N₂H₄ on CH₂CHCH₂-precovered Ru(0001) (2.9 CH₂CHCH₂/nm²) (simulation cell of 1.02 nm² in the surface plane) was studied in r2SCAN+rVV10//rev-vdW-DF2 (remark: the same calculation in rev-vdW-DF2 missed its lab check on clean surfaces), where its adsorption energy E_ads (negative = bound) equals -1.29 eV and its adsorption energy relative to that on the clean surface (positive = destabilized) equals 0.62 eV.

Within r2SCAN+rVV10, Pca2_1 HfO₂:(Al,Y) with 3.12% Al and 3.12% Y on the cation sublattice and 1.56% charge-compensating V_O on the O sublattice (unstressed, one Hf₃₀AlYO₆₃ SQS, uniform polarization inversion, SA-type oxygen displacement across the cation planes, Pbcm structure on the path) is found to have a mean anion displacement relative to the cations of 0.734 Å and an effective anion charge averaged over the switching path of -2.02 e.

Within r2SCAN+rVV10, the reaction Si-O + NH3 → Si-NH2 + H-O of one molecule with one Si-O bond in a-Zn₂SiO₄ (no molecule present, typical Si–O site, d = 1.61 Å, attacked Si coordinated by 4 O, leaving O by 1 Si and 2 Zn making 108° and 143° with the bond) (remark: a learned potential made the glass) is found to have a net charge on the attacked Si by Bader partitioning of 3.22 e and a Bader charge q(O) of the leaving atom of -1.48 e.

Within hybrid DFT (HSE06), a Ga–O defect pair (Ga_As–O_As) in ZB gallium(III) arsenide (energetically preferred configuration in each charge state) is found to have a lowest principal elastic dipole moment at charge -1 and E_F = E_v (positive sign: defect expands the lattice) of -8.9 eV, an intermediate principal value of the elastic dipole tensor (positive = expansive) for charge state -1, Fermi level at the VBM of -7.6 eV and a largest principal value of the elastic dipole tensor in charge state -1 with the Fermi level at the VBM (positive for lattice expansion) of 1.9 eV.